DFT results

## Al2NaRbSi2 in P4mm
BEEF-vdW results
E_form: -0.1 eV per atom

## Ga2Fe2YC in P4/mmm
r2SCAN+rVV10 results
remark: doubtful: it includes the strain energy of another functional's geometry
E_form: -0.3 eV per atom

## GaPt5 in C2/m
MACE-MPA-0 (machine-learned potential) results
E_form: -0.3 eV per atom

## Co3Ni2Pt in P4/mmm
DFT-LDA results
remark: doubtful: it includes the strain energy of another functional's geometry
E_form: 0.1 eV per atom